First-principles data

According to r2SCAN, BaAl2Si2 (#62) has a formation energy per atom of -0.4 eV atom⁻¹. According to r2SCAN, Sr4Au9In13 (#187) has a formation energy per atom of -0.6 eV atom⁻¹.